Computed values

trigonal Sn2SSeTe2 (P3m1), biaxially strained by +2% in the (0001) plane, cell otherwise fixed / rVV10 (remark: doubtful: it relaxed to a cell whose proportions differ from the given one's by over 8%) / electronic density of states near the Fermi level (within about 0.2 eV) 0.435 states/eV per atom / E(ε) − E(0) 6.951 meV per atom / half-trace of the in-plane stress tensor (compression negative) 1.908 GPa